Computed values

PBE0-D3(BJ) gives gaseous [SbBr3]2 a closest Sb-Br separation between the central atom and its ligands of 2.494 angstrom, a r$_{max}$(Sb–Br), central atom to ligand of 2.533 angstrom, an IAO atomic charge at the Sb centre of 0.88 e, a QTAIM charge on the central Sb of 1.39 e and a M···M distance (M = central atom) of 4.228 angstrom.